HSE06 gives oxygen vacancy (V_O) close to the interface between amorphous Al2O3 and amorphous InGa3Zn2O8 (0.7 Å deep in the a-Al2O3 layer measured from interface 1, bonded to 3 Al) (remark: one site in one model; one charge is only metastable; this method missed its lab check; includes rebonding) a vertical level above valence band of amorphous InGa3Zn2O8 (charge 0 to +1) of 1.81 eV, a relaxation energy after the vertical transition (charge 0 to +1) of 1.53 eV and a mass-weighted displacement ΔQ between the charge states (+1/0) of 5.1 amu^½ Å.